Formula	System	Method	Remark	Log10 of the prefactor of the reaction from the adsorbed state in s⁻¹ (250 °C)	Log10 of the rate constant of the reaction from the adsorbed state in s⁻¹ (250 °C)
amorphous HfO2 with 6.7×10¹⁴ OH/cm²	reaction Hf(NO3)4 → Hf(NO3)3* + NO3* at a full inhibitor layer of aniline (bound by aniline + OH* → C6H6N* + H2O; 4.2 per nm²), cell footprint 1.19 nm², gas pressure set to 10 Pa	transition-state theory on r2SCAN+rVV10	not checked against measurements; a higher saddle may lie on the way; from a constrained structure, not a true saddle; one patch of a glass that a learned potential made; with estimated vibrations	10.8	-12.0